DFT-HSE06 run on CuRuTeO6 [C2/c] finished: calculated least direct gap = 1.03 eV
r²SCAN+rVV10 run on La4Te3S4 [C2/m] finished: elastic constant (C44) = 22.8 GPa, elastic constant (C55) = 20.9 GPa, elastic constant (C66) = 20.2 GPa, elastic constant (C15) = 2.5 GPa, elastic constant (C25) = -0.4 GPa, elastic constant (C35) = 1.6 GPa